Computed values

bond-breaking step MoO2Cl2* → MoO2Cl* + Cl* on hydrogen-precovered molybdenum (321), 10.8 H nm⁻², surface cell area 1.11 nm² / harmonic transition-state theory on rev-vdW-DF2 (remark: this method missed its lab check on clean surfaces' barriers; a pose with a barely broken bond is lower; an adsorbed state may be short-lived; it may split as it lands; the layer rearranges into a higher form than its reference, and a lower one may exist; may be too fast, as any rise to the separated fragments isn't counted) / log10 of the forward rate coefficient in s⁻¹ at 200 °C 12.9 / log10 of the forward rate coefficient in s⁻¹ at 300 °C 12.9 / log10 of the forward rate coefficient in s⁻¹ at 400 °C 12.9
formation of CHCHCHCHCH(ad) from an adsorbed Cp ligand on (0001)-oriented ruthenium / harmonic transition-state theory on optB88-vdW//rev-vdW-DF2 (remark: the same calculation in rev-vdW-DF2 missed its lab check on barriers) / log10 of the forward rate coefficient in s⁻¹ at 200 °C 3.0 / log10 of the forward rate coefficient in s⁻¹ at 300 °C 4.7 / log10 of the forward rate coefficient in s⁻¹ at 400 °C 5.9 / log10(k_rev/s⁻¹) at 300 °C 4.8